First-principles data

DFT (PBEsol) predicts that Ta2RuN3 (space group P-6) (on the lattice of Ta2NbN3) has a mean distance to the nearest neighbour of 2.054 Å and a mean distance from the Ru site to its 6 nearest neighbours of 2.198 Å.
r2SCAN meta-GGA gives monoclinic ZrO2 (remark: doubtful: it includes the strain energy of another functional's geometry) a formation energy of -3.75 eV per atom. When ZrO2 (P21/c) is measured, the formation enthalpy is -263.04 kcal/mol (α, monoclinic, single crystal, 298.15 K).
DFT (PBEsol) predicts that B2 CuPd (space group Pm-3m) (-2% isotropic strain within the (001) plane) has a density of 10.90 g/cm³, a mean distance to the nearest neighbour of 2.564 Å, a shortest distance from Pd to its first shell of neighbours of 2.564 Å, a longest distance from Pd to its first shell of neighbours of 2.564 Å and a strain normal to the (001) plane of 3.659 %.
DFT (PBEsol) gives Sc4Te2Se (space group R-3m) a volume of 23.5 Å³ per atom.